Calculated properties

r2SCAN meta-GGA predicts that RuTa₅ [Cmmm] (+1.5% uniaxial strain parallel to [100]) has an a-axis length of 4.719 Å, a lattice parameter b of 13.66 Å, a c of 3.206 Å, a ρ_calc of 16.17 g/cc, a nearest-neighbor distance averaged over all atoms of 2.757 Å and a shortest Ru–neighbor distance in the first coordination shell of 2.725 Å.